La9Ni2Sb8 [P31m] / r²SCAN / density ρ 6.22 g cm⁻³ / formation energy ΔEcp relative to the most competing phases 98 meV per atom / E_coh per atom 4.66 eV/atom / density of states at the Fermi level 0.15 per eV per atom